Q: What does PBEsol give for a neutral In self-interstitial (In_i) in rhombohedral ordered Ag3In0.5Al0.5 (R-3) (pure-element reservoirs, 32-atom supercell)?
A: The formation enthalpy is 0.2 eV.

Q: What does r2SCAN+rVV10 give for a freestanding sheet of orthorhombic TaNiTe2 (Pmna) (thickness of 2 layers)?
A: The cleavage energy E_cl is 0.4 J/m².

Task: estimate the HSE06 result for orthorhombic Sc6Cu5Zn (Cmmm).
Answer: calculated bandgap 0.0 eV

Task: estimate the vdW-DF2 result for the (100) surface of Zr3SnN (Cmcm) (6.9 Å film) (remark: doubtful: it includes the strain energy of another functional's geometry).
Answer: specific surface energy 1.5 J/m²

Task: estimate the HSE06 result for the (10-10) face of trigonal Ti5V7 (P-3m1) (8.6 Å thin film).
Answer: calculated bandgap 0.0 eV

Task: estimate the r2SCAN result for triclinic CuAg3Cd2Ge2Se4Te4 (P1).
Answer: E_f -0.3 eV/atom

Task: estimate the r2SCAN result for a neutral interstitial H atom (H_i) in monoclinic KCdFCl2 (P2_1/m) (simulation box of 30 atoms).
Answer: total spin magnetic moment of the cell 1 μ_B and highest spin moment of any atom 0.312 μ_B

Q: What does MACE-MPA-0 (machine-learned potential) give for a neutral interstitial H atom (H_i) in hexagonal CdO (P6_3mc) (oxygen-rich, 32 atoms/cell)?
A: The formation enthalpy is -0.5 eV.

Q: What does HISS give for the (110) face of tetragonal AuAg5 (P4/mmm) (4.1 Å thin film) (remark: doubtful: it includes the strain energy of another functional's geometry)?
A: The specific surface energy is 0.9 J/m².

Q: What does HSE06 give for the (100) face of monoclinic Rh3NiB2 (C2/m) (10.9 Å thin film) (remark: doubtful: it includes the strain energy of another functional's geometry)?
A: The specific surface energy is 2.5 J/m².

Task: estimate the HSE06 result for Al at the Pt position (AlPt) in fluorite-type PtSn2 (Fm-3m) (1 out of 8) (remark: doubtful: it includes the strain energy of another functional's geometry).
Answer: substitution energy 2.4 eV

Q: What does PBEsol give for Fe (P6/mmm) (remark: doubtful)?
A: The electronic density of states near the Fermi level (within about 0.4 eV) is 1.211 states/eV per atom, the spin polarization P close to the Fermi level is 22.21 % and the highest spin moment of any atom is 1.312 μ_B.
When Fe (γ (fcc)) is measured, the ordered moment is 0.7 μB (for Fe, precipitates in fcc copper, 1.5-4.6 K, neutron diffraction).

Task: estimate the r2SCAN+D3(BJ) result for a neutral vacant Ba site (VBa) (next to 8 Ba, 3 Ga and 4 Ge) in orthorhombic Ba4Ga3Ge (Pmm2) (pure-element reservoirs, 32-atom supercell).
Answer: formation enthalpy 2.2 eV

Task: estimate the PBEsol result for H substituting for O in BaMnCO3F2 (P63/m) (1 in 18).
Answer: substitution energy 5.0 eV

Q: What does HSE06 give for orthorhombic Ta2Nb3Au (Cmmm)?
A: The electronic density of states near the Fermi level (within about 0.4 eV) is 0.779 states/eV per atom and the energy of mixing ΔE_mix (reference states: Nb5Au and Ta5Au, both in space group Cmmm) is 17.89 meV/atom.

Task: estimate the HSE06 result for K2MgH3F (Immm).
Answer: calculated bandgap 4.6 eV

Q: What does LDA give for monoclinic CaNbVO6 (Cm) (remark: doubtful: it includes the strain energy of another functional's geometry)?
A: The energy of mixing ΔE_mix (reference states: CaV2O6 and CaNb2O6, both in space group C2/m) is 5.941 meV/atom.

Task: estimate the MACE-MPA-0 (machine-learned potential) result for Au at the Pd position (AuPd) (site 2 of 2) in orthorhombic BaPd3Ge (Imma) (1 out of 18).
Answer: substitution energy 0.1 eV

Q: What does WC give for Hf at the Ti position (HfTi) in L21 TiCu2Al (1 out of 8) (remark: doubtful: it includes the strain energy of another functional's geometry)?
A: The substitution energy is 0.0 eV.

Task: estimate the HSE06 result for Ti2PdCu2 (P4/nmm).
Answer: calculated bandgap 0.0 eV

Q: What does EV93 give for the (11-20) face of rhombohedral AuCoO2 (R-3m) (10.0 Å thin film)?
A: The highest spin moment of any atom is 2.595 μ_B.

Q: What does PET-OMat-S (machine-learned potential) give for orthorhombic Ni10Au2InCo3 (Pmmm)?
A: The compression modulus is 174 GPa.

Q: What does PBEsol give for cubic Fr2MoCl6 (Fm-3m)?
A: The electronic density of states near the Fermi level (within about 0.4 eV) is 0.441 states/eV per atom, the spin polarization P close to the Fermi level is 99.71 % and the highest spin moment of any atom is 1.419 μ_B.

Task: estimate the r2SCAN+D3(BJ)-ATM result for hexagonal HfNb2N3 (P-6m2).
Answer: electronic density of states near the Fermi level (within about 0.4 eV) 0.276 states/eV per atom

Q: What does r2SCAN give for a neutral vacant Sb site (VSb) (site 4 of 4) in monoclinic In8PAs3Sb4 (Pm) (pure-element reservoirs, 32-atom supercell)?
A: The formation enthalpy is 2.5 eV.

Q: What does r2SCAN+SOC give for a neutral vacant Ge site (VGe) in tetragonal Ru4Zn2GaGe (P4/mmm) (simulation box of 32 atoms)?
A: The electronic density of states near the Fermi level (within about 0.4 eV) is 1.090 states/eV per atom.

Q: What does HSE06 give for orthorhombic Ti5Nb5Si6 (Amm2)?
A: The electronic density of states near the Fermi level (within about 0.4 eV) is 0.534 states/eV per atom.

Task: estimate the PBEsol result for the (100) surface of MoNi8 (I4/mmm) (7.4 Å film).
Answer: magnetization M 0.2 μ_B/atom

Q: What does r2SCAN give for Mg substituting for Ga in ScZnGaO4 (Imma) (1 in 4)?
A: The substitution energy is 0.4 eV.

Q: What does r2SCAN+D4 give for In at the Al position (InAl) in orthorhombic Ga2AlN2As (Imm2) (1 out of 5)?
A: The electronic density of states near the Fermi level (within about 0.4 eV) is 0.071 states/eV per atom.

Q: What does r2SCAN give for a neutral Cd vacancy (site 1 of 3) in Mg2Cd3Zn3S8 (Pm) (32-atom cell)?
A: The mean outward relaxation of the nearest neighbours around the defect is -0.064 Å and the largest atomic shift in the host crystal is 0.137 Å.

Q: What does PET-OMAD-S (machine-learned potential) give for Ti2Mo3Si4 (P21/c)?
A: The G_VRH is 83.41 GPa, the Young's modulus (Voigt–Reuss–Hill average) is 217.4 GPa, the polycrystalline Poisson's ratio ν (Hill average) is 0.303, the aggregate compressional wave velocity V_P is 6.836 km/s, the aggregate shear-wave velocity V_S is 3.634 km/s and the Debye temperature derived from elastic moduli is 495.9 K.